Simulation summary

Task: estimate the r2SCAN ΔSCF on r2SCAN+rVV10 geometries result for an N atom (in F5H5HfN3W; bonded to 2 H and Hf) of the adsorbed product of the step Hf-N-H* + WF6 → Hf-N-WF5* + HF (earlier: HfCl4 binds at N-H and loses Cl as HCl, then NH3 replaces the grafted group's Cl with NH2, releasing HCl (three times)) on (0001) surface of β-Si3N4 with NH2 and NH coverages of 6.0 and 6.0 nm⁻² (coverage 0.67 per nm²) (remark: its lab check passed, but had no case like this; the product may have lower forms).
Answer: core-level N 1s binding energy (from the vacuum level of the adsorbate-free surface, calibrated to one measured line) 401.05 eV, core-level N 1s binding-energy shift (relative to the substrate's own line) 0.63 eV, initial-state part of the N 1s shift (relative to the substrate's own line) 0.05 eV and final-state (screening) part of the N 1s shift (relative to the substrate's own line) 0.58 eV

Task: estimate the ωB97M-V//ωB97X-D3(BJ) result for the gas-phase dissociation SiH3(OPh)⁺ → SiH3 + OPh⁺ (remark: not checked against measurements).
Answer: dissociation energy at 0 K 4.31 eV

Task: estimate the scalar-relativistic r2SCAN result for an isolated neutral N–Hg atom pair (lowest electronic state found, head-on collision, by centre-of-mass energy) (remark: not checked against measurements).
Answer: distance of closest approach (at 1000 eV) 0.4795 Å and distance of closest approach (at 3000 eV) 0.3208 Å

Task: estimate the r²SCAN result for polar orthorhombic (Pca21) HfO2 with Si on 6.25% of the cation sites ((111) film at +1% biaxial strain, one quasi-random Hf30Si2O64 cell, uniform polarization reversal with oxygen crossing the cation planes, through Pbcm) (remark: the same calculation in r2SCAN+rVV10 missed its lab check; real films switch at far lower fields).
Answer: intrinsic coercive field from the path's steepest slope (forward) 19.8 MV/cm and intrinsic coercive field from the path's steepest slope (backward) 21.7 MV/cm